First-principles data

Crystal & Symmetry & Method & Volume per atom [Å^3/atom] \\
\hline
trigonal LaYCN$_2$O$_2$ & No. 156 & SevenNet-l3i5 (machine-learned potential) & 15.5 \\